First-principles data

According to DD-r2SCANH with spin-orbit coupling, orthorhombic K$_2$SiSb$_2$ [Ibam] has a DD-r2SCANH minimum direct gap minus fundamental gap of 0.00 eV.
At the r2SCAN meta-GGA level, tetragonal Ni$_4$H$_3$ [I$\bar{4}$2m] shows a magnetic moment of 0.0 μB/atom.
According to r2SCAN+rVV10, monoclinic Rb$_5$Na$_3$Te$_4$ [Pm] has a theoretical minimum direct energy gap of 2.41 eV.
According to anisotropic Eliashberg theory in PBEsol, tetragonal Au$_2$TlPb$_3$ [P$\bar{4}$m2] has a superconducting critical temperature T$_c$ (anisotropic Migdal–Eliashberg) of 2.3 K.
At the r2SCAN meta-GGA level, LaMg2Ni [Cmcm] shows a magnetic moment of 0.0 μB/atom.
According to HSE06 hybrid DFT, ZnIBr [P3m1] has a theoretical band gap of 0.9 eV.
At the r2SCAN+rVV10 level, tetragonal LiSrBi$_2$Br [P4/nmm] shows a mean atomic volume of 37 Å3/atom.
At the DFT (PBEsol) level, tetragonal La$_6$CuZn [P4/mmm] shows a ΔH$_f$ of -0.1 eV atom⁻¹.
At the r2SCAN+rVV10 level, Zr2MoO6F2 [Cmm2] shows a ΔH$_f$ of -3.2 eV atom⁻¹.
At the HSE06 hybrid DFT level, orthorhombic Cs$_2$PdSb$_2$ [Cmcm] shows a theoretical minimum direct energy gap of 1.48 eV.
According to r2SCAN meta-GGA, monoclinic HfZrO$_2$Se$_2$ [P2$_1$] has a theoretical band gap of 2.4 eV.
At the DFT (PBE) level, tetragonal CaCdN [P4/nmm] shows a mean atomic volume of 18 Å3/atom.
According to HSE06 hybrid DFT, trigonal RbBe$_2$F$_5$ [P321] has a theoretical band gap of 9.5 eV.
According to r2SCAN meta-GGA, HfZrRh [Fmmm] has a D$_{calc}$ of 10.51 g/cc, a formation energy ΔE$_{cp}$ relative to the most competing phases of 40 meV per atom, an atomization energy per atom of 6.42 eV atom⁻¹ and a N(E$_F$) of 1.13 per eV per atom.
When Ca2Sn (Pnma) is measured, the density is 3.47 g/cm³ (single crystal, 273 K). According to r2SCAN meta-GGA, Ca2Sn [Pnma] has a D$_{calc}$ of 3.45 g/cc, a formation energy ΔE$_{cp}$ relative to the most competing phases of -64 meV per atom and an atomization energy per atom of 3.24 eV atom⁻¹.
According to isotropic Eliashberg theory in PBEsol, monoclinic LiSn [P2/m] has a T$_c$ (isotropic Migdal–Eliashberg) of 0.8 K.